{"compound": "TiNb3S8", "space_group": "P-3m1", "method": "DFT-LDA", "mean atomic volume [Å³ per atom]": 17.8}